Calculated properties

formula & symmetry & case & lab value & theory & remark & result \\
\hline
dhcp La & - & - & bulk modulus 24.3 GPa (300 K) & r²SCAN+rVV10 & - & B$_0$ 23 GPa \\
(01-12) KAc$_2$SbTe$_2$ surface & P-3m1 & - & - & r²SCAN+rVV10 & - & surface energy per unit area 0.47 J/m2 \\
Cu$_2$Ni$_3$Mo$_2$O$_{10}$ & R-3m & - & - & r²SCAN+U & - & modulus of rigidity 25 GPa; Young modulus 67 GPa \\
(10-11) PbHgS$_2$ surface & R-3m & - & - & r²SCAN+rVV10 & perhaps lowered by a distortion & surface energy per unit area 0.40 J/m2 \\
Co$_2$AuSe$_4$ & Fd-3m & - & - & a learned potential, on slabs that it relaxed and DFT didn't & - & average surface energy of the equilibrium crystal shape from slabs relaxed with a machine-learned potential rather than DFT 0.93 J/m2; percentage area of the dominant form in the equilibrium habit, from slabs optimised with a machine-learned interatomic potential and not DFT 59 %; flatness of the Wulff construction from slabs optimized with a machine-learned interatomic potential and not with DFT 1; elongation of the equilibrium crystal shape from slabs relaxed with a machine-learned potential rather than DFT 1; sphericity Ψ of the Wulff construction from slabs optimized with a machine-learned interatomic potential and not with DFT 0.97 \\
AcAsS & Pnma & elements: metals & - & r2SCAN & another defect is cheaper & lowest E$_f$ (antisite pair) 5.04 eV \\
ScTi$_5$N$_3$ & Pmn2$_1$ & - & - & r2SCAN & - & modulus of rigidity 125 GPa; Young modulus 311 GPa \\
Ca5Ag12ZnTe12 & P-31m & - & - & HSEsol & - & magnetization M 0.00 μB per atom \\
ordered Ga$_{0.25}$Al$_{0.75}$P & P3m1 & substitutional Si on the P site & - & the study of a defect (r²SCAN, against HSE06's band edges, with one trapped carrier's self-interaction removed) & - & defect formation energy for a midgap Fermi level, minimized over the allowed atomic chemical potentials 1.21 eV \\
LiCo3B2 & P6/mmm & (21-31) surface & - & r2SCAN & - & vacuum work function 4.42 eV \\
LiAsTeO6 & P-31c & - & - & HSE06 & - & calculated E$_{gap}$ 4.72 eV \\
(0001) Ge$_2$Se$_3$ surface & R-3m & sites: 1 & - & RPA, on RPBE's structures & - & RPA adsorption energy of O 2.15 eV; ΔE$_{ads}$ of OOH at the RPA level 3.93 eV; adsorption energy difference (O minus OOH) in the random phase approximation -1.78 eV \\
Li$_4$BaSrCaSi$_2$N$_6$ & P1 & - & - & r2SCAN & - & modulus of rigidity 43 GPa; Young modulus 110 GPa \\
orthorhombic perovskite CaHfO$_3$ & - & start: r²SCAN & - & G0W0 from r²SCAN & - & smallest direct quasiparticle gap from G0W0 on top of r2SCAN 6.92 eV; lowest direct bandgap relative to the fundamental bandgap (one-shot GW from r2SCAN) 0.00 eV \\
TiTaAl$_2$ & P4/mmm & - & - & r2SCAN & - & crystallographic density D$_x$ 7.25 g/cc; decomposition energy (negative if stable) 32 meV per atom; E$_{coh}$ 5.32 eV/atom; total density of states (TDOS) at E$_F$ 0.53 per eV per atom \\
KPr$_3$C$_2$Te$_3$ & C222$_1$ & - & - & r²SCAN+rVV10 & 4f levels left out & calculated E$_{gap}$ 0.00 eV \\
monoclinic AgBe₆Au₁₁O₂₄ & Cm & - & - & r²SCAN+rVV10 & - & modulus of rigidity 47 GPa; Young modulus 125 GPa \\
CdS$_2$ & Pbca & - & - & r²SCAN+rVV10 & - & V/N 21.3 Å³/atom \\
(111) LiAl$_5$Sb$_4$Te$_2$ surface & C2 & - & - & r²SCAN+rVV10 & may be polar & surface energy per unit area 0.65 J/m2 \\
LaCu$_4$Al & Cmmm & - & - & r2SCAN & - & B$_0$ 104 GPa \\
Ba2Sc8Mg6Zr8PdC11 & R-3m & - & - & r2SCAN & - & modulus of rigidity 44 GPa; Young modulus 110 GPa \\
Nb$_3$WIr$_2$Pt$_6$ & Pmm2 & - & - & PBEsol & - & decomposition energy (negative if stable) 32 meV per atom; total density of states (TDOS) at E$_F$ 0.54 per eV per atom \\
SnSe$_2$ & R-3m & - & SnSe2 (CdI2 type, P-3m1): band gap 0.97 eV (single crystal, 300 K, indirect, forbidden transitions, optical absorption edge) & HSE06 & - & calculated E$_{gap}$ 0.96 eV \\
YPd$_4$HgCd & Cmmm & - & - & LDA & - & calculated E$_{gap}$ 0.00 eV \\